Calculated properties

Calculations on amorphous indium gallium zinc oxide (In:Ga:Zn = 2:1:2 in atomic ratio) with interstitial hydrogen (site-averaged) with DD-PBE0 (remark: a learned potential made the glass; not checked against measurements; only 4 of 28 sites gave a value; in r2SCAN it would probably ionise first at some sites; a larger cell would probably lower r2SCAN's barrier at most sites) yield a smallest single-jump barrier for metal-bonded H to form a hydroxyl group, charge state -1 of 1.62 eV.
With HSE06, we obtain for an O vacancy holding two H in amorphous In-Ga-Zn oxide (In:Ga:Zn = 1:2:1) (mean over sites) (remark: a learned potential made the glass; not checked against measurements; a larger cell would probably lower r2SCAN's barrier at some sites) a lowest single-step barrier for H$_{2}$ formation from two metal-bound H atoms in charge state 0 of 1.26 eV.